DFT results

formula; system; functional; average S-Ti bond length to the surface [Å]; average total Bader charge of the largest chemisorbed fragment of a molecule [e]; supercell dipole moment change from the uninhibited surface, positive when the positive end points to the vacuum [e Å]
bare TiN(100); full inhibitor layer of benzenethiol (bound by PhSH → C6H5S* + ½ H2), 1.78 nm² cell, 2.8 molecules per nm²; r2SCAN+rVV10; 2.53; -0.61; -1.22